monoclinic W2S3Te [C2/m], 2D sheet, 3-layer by r2SCAN+D3(BJ) → computed band gap 0.90 eV
(001) orthorhombic Al3NiY surface [Pnma], 21.1 Å thick film by DFT (r2SCAN) → mean distance to the nearest neighbour 2.512 Å, distance between the film's outermost nuclei 20.50 Å, shortest distance between two atoms 2.297 Å
Fe3Co2PtNi6 [Pm] by MACE-MPA-0 (machine-learned potential) → volume 11.7 Å³ per atom
monoclinic LaTeO4F [C2/m] by HISS (remark: doubtful) → hole mass (harmonic mean over directions) 4.245 m_e